First-principles data

1. amorphous MoO3 with 4.1 OH per nm² (a model of molybdenum's native oxide), tris(acetylacetonato)ruthenium adsorbed, 1.46 nm² cell: transition-state theory on optB88-vdW//r2SCAN+rVV10 (remark: not checked against measurements; an electron probably moves on adsorption; one patch of a glass that a learned potential made; the adsorbed molecule is an ion) Arrhenius activation energy of molecular desorption (250 °C) 1.89 eV, log10 of the rate constant of molecular desorption in s⁻¹ (150 °C) -2.8, log10 of the rate constant of molecular desorption in s⁻¹ (250 °C) 1.6, log10 of the rate constant of molecular desorption in s⁻¹ (350 °C) 4.5, log10 of the rate constant of molecular desorption in s⁻¹ (450 °C) 6.6
2. non-crystalline SiO$_{2}$ with 4.1 surface OH groups per square nanometer, MoO2Cl2 adsorbed on a full inhibitor layer of butanoic acid (bound by nPrCOOH + OH* → C4H7O2* + H2O; 3.4 per nm²), less one molecule per cell,, 1.45 nm² supercell: transition-state theory on HSE06-D3(BJ)//r2SCAN+rVV10 (remark: not checked against measurements; one patch of a glass that a learned potential made; the slab has a lower form; with estimated vibrations) Arrhenius activation energy of molecular desorption (400 °C) 0.78 eV, log10 of the rate constant of molecular desorption in s⁻¹ (250 °C) 10.4, log10 of the rate constant of molecular desorption in s⁻¹ (400 °C) 12.1, log10 of the rate constant of molecular desorption in s⁻¹ (550 °C) 13.2
3. AlN(0001) with 3/4 ML NH$_{2}$ and 1/4 ML NH$_{3}$ on the top-layer Al atoms, dimethylbis(methylcyclopentadienyl)hafnium adsorbed, 1.00 nm² supercell: transition-state theory on HSE06-D3(BJ)//r2SCAN+rVV10 (remark: not checked against measurements; the polar slab has an unscreened field) Arrhenius activation energy of molecular desorption (250 °C) 0.70 eV, log10 of the rate constant of molecular desorption in s⁻¹ (150 °C) 9.1, log10 of the rate constant of molecular desorption in s⁻¹ (250 °C) 10.7, log10 of the rate constant of molecular desorption in s⁻¹ (350 °C) 11.8, log10 of the rate constant of molecular desorption in s⁻¹ (450 °C) 12.5
4. amorphous Si3N4 with 4.3 NH2 and 4.3 NH per nm², bis(ethylcyclopentadienyl)ruthenium adsorbed on a full inhibitor layer of trichloro(propyl)silane (bound by Si(nPr)Cl3 + H* → SiC3H7Cl2* + HCl; 2.6 per nm²), 1.16 nm² cell: transition-state theory on r2SCAN+rVV10 (remark: not checked against measurements; one patch of a glass that a learned potential made; the slab has a lower form; with estimated vibrations) Arrhenius activation energy of molecular desorption (250 °C) 0.73 eV, log10 of the prefactor of molecular desorption in s⁻¹ (250 °C) 18.2, log10 of the rate constant of molecular desorption in s⁻¹ (150 °C) 9.5, log10 of the rate constant of molecular desorption in s⁻¹ (250 °C) 11.2, log10 of the rate constant of molecular desorption in s⁻¹ (350 °C) 12.3
5. bare TiN(100), RuO4 adsorbed on a full inhibitor layer of trichloro(propyl)silane (bound by Si(nPr)Cl3 → SiC3H7Cl2* + Cl*; 1.7 per nm²), 1.78 nm² cell: transition-state theory on rev-vdW-DF2//r2SCAN+rVV10 (remark: not checked against measurements; its electronic state is in doubt; with estimated vibrations) Arrhenius activation energy of molecular desorption (250 °C) 5.06 eV, log10 of the rate constant of molecular desorption in s⁻¹ (150 °C) -42.5, log10 of the rate constant of molecular desorption in s⁻¹ (250 °C) -30.9, log10 of the rate constant of molecular desorption in s⁻¹ (350 °C) -23.1
6. bare Co(0001), tetrakis(dimethylamido)titanium adsorbed, 0.84 nm² cell: transition-state theory on r2SCAN+rVV10 (remark: crowded by its periodic images) Arrhenius activation energy of molecular desorption (250 °C) 2.17 eV, log10 of the prefactor of molecular desorption in s⁻¹ (250 °C) 22.5, log10 of the rate constant of molecular desorption in s⁻¹ (150 °C) -3.3, log10 of the rate constant of molecular desorption in s⁻¹ (250 °C) 1.6, log10 of the rate constant of molecular desorption in s⁻¹ (350 °C) 5.0, log10 of the rate constant of molecular desorption in s⁻¹ (450 °C) 7.4
7. wurtzite CoO(0001) with 5.7 bridging OH per nm² (a model of cobalt's native oxide), pyridine adsorbed, 1.40 nm² cell: transition-state theory on r2SCAN+rVV10 (remark: not checked against measurements; includes a rearrangement of the surface) Arrhenius activation energy of molecular desorption (250 °C) 1.12 eV, log10 of the prefactor of molecular desorption in s⁻¹ (250 °C) 16.8, log10 of the rate constant of molecular desorption in s⁻¹ (150 °C) 3.5, log10 of the rate constant of molecular desorption in s⁻¹ (250 °C) 6.0, log10 of the rate constant of molecular desorption in s⁻¹ (350 °C) 7.7, log10 of the rate constant of molecular desorption in s⁻¹ (450 °C) 9.0
8. clean (001) surface of C54-TiSi$_{2}$, MoCl5 adsorbed on a full inhibitor layer of aniline (bound by aniline → C6H6N* + H*; 4.5 per nm²), less one molecule per cell,, 1.57 nm² supercell: transition-state theory on optB88-vdW//r2SCAN+rVV10 (remark: not checked against measurements; the slab has a lower form; with estimated vibrations) Arrhenius activation energy of molecular desorption (400 °C) 2.14 eV, log10 of the rate constant of molecular desorption in s⁻¹ (250 °C) -1.3, log10 of the rate constant of molecular desorption in s⁻¹ (400 °C) 3.3, log10 of the rate constant of molecular desorption in s⁻¹ (550 °C) 6.2
9. non-crystalline InGaZnO$_{4}$ with 6.9 surface OH groups per square nanometer, bis(ethylcyclopentadienyl)ruthenium adsorbed on a full inhibitor layer of butanethiol (bound by BuSH + OH* → C4H9S* + H2O; 5.2 per nm²), 1.16 nm² supercell: transition-state theory on r2SCAN+rVV10 (remark: not checked against measurements; one patch of a glass that a learned potential made; the slab has a lower form; with estimated vibrations) Arrhenius activation energy of molecular desorption (250 °C) 0.58 eV, log10 of the prefactor of molecular desorption in s⁻¹ (250 °C) 18.2, log10 of the rate constant of molecular desorption in s⁻¹ (150 °C) 11.3, log10 of the rate constant of molecular desorption in s⁻¹ (250 °C) 12.6
10. amorphous HfO2 with 6.7 OH per nm², (cyclopentadienyl)tris(dimethylamido)hafnium adsorbed on a full inhibitor layer of pyrrole (bound by pyrrole + OH* → C4H4N* + H2O; 3.3 per nm²), 1.19 nm² cell: transition-state theory on r2SCAN+rVV10 (remark: not checked against measurements; one patch of a glass that a learned potential made; with estimated vibrations) Arrhenius activation energy of molecular desorption (250 °C) 0.90 eV, log10 of the prefactor of molecular desorption in s⁻¹ (250 °C) 19.1, log10 of the rate constant of molecular desorption in s⁻¹ (150 °C) 8.4, log10 of the rate constant of molecular desorption in s⁻¹ (250 °C) 10.5, log10 of the rate constant of molecular desorption in s⁻¹ (350 °C) 11.8
11. bare W(110), AlCl3 adsorbed on a full inhibitor layer of (dimethylamino)trimethylsilane (bound by SiMe3(NMe2) → SiC5H14N* + ½ H2; 2.0 per nm²), 1.48 nm² cell: transition-state theory on rev-vdW-DF2//r2SCAN+rVV10 (remark: not checked against measurements; with estimated vibrations) Arrhenius activation energy of molecular desorption (250 °C) 1.16 eV, log10 of the rate constant of molecular desorption in s⁻¹ (150 °C) 2.8, log10 of the rate constant of molecular desorption in s⁻¹ (250 °C) 5.5, log10 of the rate constant of molecular desorption in s⁻¹ (350 °C) 7.3
12. 2×1-reconstructed Si(100) with both atoms of each dimer terminated by one H apiece, bis(2,4-dimethylpentadienyl)ruthenium adsorbed, 1.18 nm² supercell: transition-state theory on rev-vdW-DF2//r2SCAN+rVV10 (remark: not checked against measurements; crowded by its periodic images) Arrhenius activation energy of molecular desorption (250 °C) 0.47 eV, log10 of the rate constant of molecular desorption in s⁻¹ (150 °C) 11.8, log10 of the rate constant of molecular desorption in s⁻¹ (250 °C) 12.9
13. non-crystalline Al$_{2}$O$_{3}$ with 7.2 surface OH groups per square nanometer, MoO2Cl2 adsorbed on a full inhibitor layer of pyridine (bound by pyridine → pyridine*; 0.9 per nm²), 1.11 nm² supercell: transition-state theory on HSE06-D3(BJ)//r2SCAN+rVV10 (remark: not checked against measurements; one patch of a glass that a learned potential made; the slab has a lower form; with estimated vibrations) Arrhenius activation energy of molecular desorption (400 °C) 1.76 eV, log10 of the rate constant of molecular desorption in s⁻¹ (250 °C) 0.3, log10 of the rate constant of molecular desorption in s⁻¹ (400 °C) 4.1, log10 of the rate constant of molecular desorption in s⁻¹ (550 °C) 6.5
14. pristine Mo(110), bis(ethylbenzene)molybdenum adsorbed on a full inhibitor layer of acetic acid (bound by AcOH → C2H3O* + O* + ½ H2; 3.9 per nm²), 1.54 nm² supercell: transition-state theory on optB88-vdW//r2SCAN+rVV10 (remark: not checked against measurements; its electronic state is in doubt; with estimated vibrations) Arrhenius activation energy of molecular desorption (250 °C) 1.35 eV, log10 of the rate constant of molecular desorption in s⁻¹ (150 °C) 2.3, log10 of the rate constant of molecular desorption in s⁻¹ (250 °C) 5.4, log10 of the rate constant of molecular desorption in s⁻¹ (350 °C) 7.5
15. clean NiSi(010) (Pnma setting, b the shortest axis), HfCl4 adsorbed on a full inhibitor layer of butanethiol (bound by BuSH → C4H9S* + H*; 4.4 per nm²), less one molecule per cell,, 1.13 nm² supercell: transition-state theory on rev-vdW-DF2//r2SCAN+rVV10 (remark: not checked against measurements; the reference layer relaxed to a lower form; the slab has a lower form; with estimated vibrations) Arrhenius activation energy of molecular desorption (250 °C) 1.08 eV, log10 of the rate constant of molecular desorption in s⁻¹ (150 °C) 5.1, log10 of the rate constant of molecular desorption in s⁻¹ (250 °C) 7.6, log10 of the rate constant of molecular desorption in s⁻¹ (350 °C) 9.3
16. non-crystalline TiO$_{2}$ with 4.1 surface OH groups per square nanometer, methoxo(methyl)bis(methylcyclopentadienyl)hafnium adsorbed, 1.46 nm² supercell: transition-state theory on optB88-vdW//r2SCAN+rVV10 (remark: not checked against measurements; one patch of a glass that a learned potential made) Arrhenius activation energy of molecular desorption (250 °C) 1.53 eV, log10 of the rate constant of molecular desorption in s⁻¹ (150 °C) 3.6, log10 of the rate constant of molecular desorption in s⁻¹ (250 °C) 7.1, log10 of the rate constant of molecular desorption in s⁻¹ (350 °C) 9.5, log10 of the rate constant of molecular desorption in s⁻¹ (450 °C) 11.1
17. bare Ru(0001), bis(ethylcyclopentadienyl)ruthenium adsorbed on a full inhibitor layer of thiophene (bound by thiophene → C4H4S*; 2.5 per nm²), less one molecule per cell,, 1.57 nm² cell: transition-state theory on r2SCAN+rVV10 (remark: not checked against measurements; with estimated vibrations) Arrhenius activation energy of molecular desorption (250 °C) 1.10 eV, log10 of the prefactor of molecular desorption in s⁻¹ (250 °C) 18.2, log10 of the rate constant of molecular desorption in s⁻¹ (150 °C) 5.1, log10 of the rate constant of molecular desorption in s⁻¹ (250 °C) 7.6, log10 of the rate constant of molecular desorption in s⁻¹ (350 °C) 9.3
18. bare Cu(111), TiBr4 adsorbed, 0.88 nm² cell: transition-state theory on optB88-vdW//r2SCAN+rVV10 (remark: not checked against measurements) Arrhenius activation energy of molecular desorption (250 °C) 1.23 eV, log10 of the rate constant of molecular desorption in s⁻¹ (150 °C) 2.3, log10 of the rate constant of molecular desorption in s⁻¹ (250 °C) 5.1, log10 of the rate constant of molecular desorption in s⁻¹ (350 °C) 7.0, log10 of the rate constant of molecular desorption in s⁻¹ (450 °C) 8.3
19. bare Pt(111), MoCl5 adsorbed on a full inhibitor layer of acetylacetone (enol) (bound by Hacac → C5H7O2* + ½ H2; 2.4 per nm²), less one molecule per cell,, 1.67 nm² cell: transition-state theory on rev-vdW-DF2//r2SCAN+rVV10 (remark: not checked against measurements; its electronic state is in doubt; with estimated vibrations) Arrhenius activation energy of molecular desorption (400 °C) 2.25 eV, log10 of the rate constant of molecular desorption in s⁻¹ (250 °C) -3.5, log10 of the rate constant of molecular desorption in s⁻¹ (400 °C) 1.3, log10 of the rate constant of molecular desorption in s⁻¹ (550 °C) 4.4
20. amorphous Si$_{2}$N$_{2}$O (1.7 NH$_{2}$/nm², 3.4 OH/nm², 3.4 NH/nm²), GeH4 adsorbed, 1.18 nm² supercell: transition-state theory on r2SCAN+rVV10 (remark: not checked against measurements; one patch of a glass that a learned potential made; the slab has a lower form) Arrhenius activation energy of molecular desorption (250 °C) 0.18 eV, log10 of the prefactor of molecular desorption in s⁻¹ (250 °C) 14.2, log10 of the rate constant of molecular desorption in s⁻¹ (150 °C) 12.1, log10 of the rate constant of molecular desorption in s⁻¹ (250 °C) 12.5, log10 of the rate constant of molecular desorption in s⁻¹ (350 °C) 12.8, log10 of the rate constant of molecular desorption in s⁻¹ (450 °C) 12.9
21. Cu$_{2}$O(100) with 5.6 bridging OH/nm² (model of native copper oxide), bis(ethylcyclopentadienyl)ruthenium adsorbed on a full inhibitor layer of bis(dimethylamino)dimethylsilane (bound by SiMe2(NMe2)2 + H* → SiC4H12N* + C2H7N; 1.4 per nm²), 1.43 nm² supercell: transition-state theory on rev-vdW-DF2//r2SCAN+rVV10 (remark: not checked against measurements; with estimated vibrations) Arrhenius activation energy of molecular desorption (250 °C) 0.57 eV, log10 of the rate constant of molecular desorption in s⁻¹ (150 °C) 11.4, log10 of the rate constant of molecular desorption in s⁻¹ (250 °C) 12.7